tetragonal (P42/nmc) phase of HfO2 doped with Ba on 3.12% of cation sites, with 1.56% of the O sites vacant for charge compensation, clamped to the polar phase's (001) plane at +2% biaxial strain, in its own lowest orientation, one quasi-random Hf31BaO63 cell; r2SCAN+rVV10 (remark: the tetragonal cell is distorted, and is tetragonal only on average); effective coordination of Ba atoms 7.8; mean bond distance of Ba to its bonded neighbours 2.645 Å; effective coordination of Hf atoms 6.2; mean bond distance of Hf to its bonded neighbours 2.124 Å; effective coordination of O atoms 3.1; mean bond distance of O to its bonded neighbours 2.129 Å